Simulation summary

- Sn2Pb3S2Se3 (space group R3m, no. 160), (11-20) face, 6.3 Å film: r2SCAN (remark: doubtful: the cells may differ in a second way, such as a distortion that only some of them made, so their differences needn't come from the stated change) calculated minimum direct band gap 0.787 eV